{"compound": "orthorhombic Pb2ZrTiO6", "space_group": "Pmm2, orthorhombic", "system": "started as Pm", "method": "DFT-PBEsol", "relative energy E_rel (reference: Pmm2 structure) [meV per atom]": -0.01}
{"compound": "cubic Ba2SnTiO6", "space_group": "Fm-3m, cubic", "method": "DFT-PBE", "relative energy E_rel (reference: Pmm2 structure) [meV per atom]": -4.10}
{"compound": "tetragonal Sr2SnPbO6", "space_group": "I4/m, tetragonal", "method": "DFT-r2SCAN", "remark": "doubtful: it includes the strain energy of another functional's geometry", "relative energy E_rel (reference: Pmm2 structure) [meV per atom]": -71.33}